Compound	Space group	Functional	Remark	Result	observed
Mg3As2	P42/nmc	HSE06	-	calculated least direct gap 1.91 eV; calculated band gap with spin-orbit coupling 1.82 eV	Mg3As2 (cubic, Ia-3): band gap = 2.6 eV
DyCu3Mn4O12	Im-3	r²SCAN+U	metallic, and in good metals electrons carry most of the heat	bulk over shear modulus 2.04; longitudinal sound speed 7.42 km/s; transverse sound speed 4.04 km/s; mean sound speed 4.51 km/s; Debye temperature 633 K; minimum lattice thermal conductivity 1.9 W/(m K)	-
RuPdZnAl	F-43m	r2SCAN	-	plasma frequency 5.74 eV; rms Fermi velocity 7.35 ×10⁵ m/s; resistivity times mean free path 11.4 ×10⁻¹⁶ Ω m²	-
PtAsS<sub>4</sub>	C2/m	r²SCAN+rVV10	-	electrons per atom (filled shells, Pt 5d) 8.2; band centre from the Fermi level (filled shells, Pt 5d) -5.07 eV; electrons per atom (filled shells, As 4s) 1.8; band centre from the Fermi level (filled shells, As 4s) -11.41 eV; electrons per atom (filled shells, As 4p) 2.6; electrons per atom (filled shells, S 3p) 4.4	-